HSE06 hybrid DFT predicts that Ga2Rh3Y (space group P6/mmm, hexagonal) (remark: without LO-TO splitting) has an ω_max(Γ) of 304 1/cm.
WC predicts that PdPtZnZr (space group Imm2, orthorhombic) has a theoretical band gap of 0.00 eV.
r2SCAN meta-GGA gives F6PdSr (space group Fm-3m, cubic) (remark: doubtful) a m_h* (harmonic average over directions) of 5.850 m0.
DFT-LDA predicts that lithium tetrabromozincate (Li2ZnBr4) (space group I-4, tetragonal) has a m_h* (harmonic average over directions) of 0.810 m0.
r2SCAN meta-GGA gives ordered In0.5Al0.5N (space group P3m1, trigonal) (-1% biaxial strain in the (11-20) plane) a volume of 12.8 Å³/atom.
GGA-PBEsol predicts that Cu2NbTi (space group P4/mmm, tetragonal) has a volume of 14.0 Å³/atom.
DFT-LDA gives indium(III) arsenate (InAsO4) (space group I41/a, tetragonal) (remark: without LO-TO splitting) an ω_max(Γ) of 753 1/cm.
r2SCAN meta-GGA predicts that ordered Rb0.5Cs2.5P (space group P3m1, trigonal) has a volume of 45.4 Å³/atom.